amorphous InGaZnO4, O atom (bonded to 1 In, 1 Ga and 2 Zn; to 1 In and 3 Zn without the defect; 3.68 Å from the defect) at an O vacancy holding two H (charge +2; as one H on metal and a hydroxyl; the missing O was bonded to 1 In and 2 Ga; nearest metals Ga at 1.9 Å, Ga at 2.1 Å, In at 2.3 Å, Zn at 2.9 Å and Zn at 3.1 Å); r2SCAN (remark: such values missed their lab check; a learned potential made the glass; includes a lasting rearrangement of the glass); ¹⁷O C_Q: 1.53 MHz; quadrupolar asymmetry: 0.79